{"formula": "(101) surface of α-cristobalite SiO2 with 4.9 chlorine atoms per square nanometer", "case": "etch step (*O)3SiCl + Cl2(g) → (*O)2SiCl2 + *OCl (Cl2 breaking the Si-O back bond), A_cell = 1.63 nm²", "xc": "r2SCAN+rVV10", "remark": "this method missed its lab check on barriers; a lower path may exist", "reaction barrier measured from the adsorbed initial state [eV]": 2.99, "energy of the transition state with respect to the infinitely separated reactants [eV]": 2.72, "reverse activation barrier [eV]": 0.63, "overall reaction barrier, taken as the greatest climb from any state to one after it [eV]": 2.99}